Calculated properties

the reaction CH4* → CH3* + H* on Ir(100) by r2SCAN+rVV10//rev-vdW-DF2 (remark: not checked against measurements) → energy of reaction with all species adsorbed separately -0.62 eV
the reaction CH3CH* → CH3* + CH* on Hf/N-terminated HfN(100) by RPBE//rev-vdW-DF2 (remark: not checked against measurements) → energy of reaction with all species adsorbed separately 0.32 eV